Calculated properties

RPBE predicts that O_i at the fcc Cu asymmetric Σ75 (3 $\bar{4}$ 0)/(2 $\bar{1}$1 10) GB (52.2° misorientation) (site ranked 31 of 96 from the most stable by a learned potential, 1.04 solute atoms per nm²) (remark: not checked against measurements) has a segregation energy E$_{seg}$, referenced to the lowest-energy site in bulk Cu (negative means segregation is favorable) of -0.69 eV.